Calculated properties

Bi2Te3-type indium(III) telluride, P substituting for In, 1 in 14; r²SCAN; density of states within about 0.4 eV of the Fermi energy: 0.131 states/eV per atom
Ti2CoCu3Al2 [Pm]; LDA; density of states within about 0.4 eV of the Fermi energy: 0.716 states/eV per atom
cubic AuFe4V [F-43m], Nb substituting for vanadium, 1 in 4; r²SCAN (remark: doubtful); density of states within about 0.4 eV of the Fermi energy: 0.607 states/eV per atom; spin polarization ratio near the Fermi energy: -42.68 %; net spin magnetization integrated over the cell: 31.16 Bohr magnetons; maximum spin magnetic moment on a single atom: 2.659 Bohr magnetons
tetragonal Rh2Ta [I4_1/amd]; r2SCAN+SOC; density of states within about 0.4 eV of the Fermi energy: 0.530 states/eV per atom
rhombohedral Al3SnSr2 [R-3m], Ga substituting for Al, 1 in 12; r²SCAN; density of states within about 0.4 eV of the Fermi energy: 0.383 states/eV per atom
monoclinic IrNb2Si2 [C2/m], neutral Ir-site vacancy, 30-atom cell; GGA-PBEsol; density of states within about 0.4 eV of the Fermi energy: 0.500 states/eV per atom
tetragonal Ga5YZn [P4/mmm], neutral Zn-site vacancy, 28-atom cell; r²SCAN; density of states within about 0.4 eV of the Fermi energy: 0.323 states/eV per atom
tetragonal CuO2Sr, Rh substituting for Sr, 1 in 8; GGA-PBEsol; density of states within about 0.4 eV of the Fermi energy: 0.311 states/eV per atom
xifengite (Fe5Si3); HSE; density of states within about 0.4 eV of the Fermi energy: 0.261 states/eV per atom; spin polarization ratio near the Fermi energy: -24.68 %; maximum spin magnetic moment on a single atom: 2.639 Bohr magnetons; vs measured: ordered moment = 1.55 μB (Mn5Si3 type, for Fe, other of two inequivalent Fe sites)
La4SnPTe2 [P2/m]; r2SCAN+SOC; density of states within about 0.4 eV of the Fermi energy: 0.346 states/eV per atom
L21 Co2MnSi, Ir substituting for Co, 1 in 16; vdW-DF2; density of states within about 0.4 eV of the Fermi energy: 0.410 states/eV per atom; spin polarization ratio near the Fermi energy: 52.95 %; net spin magnetization integrated over the cell: 40 Bohr magnetons; maximum spin magnetic moment on a single atom: 2.961 Bohr magnetons
La2Cr2C3 [C2/m]; r2SCAN+rVV10; density of states within about 0.4 eV of the Fermi energy: 0.635 states/eV per atom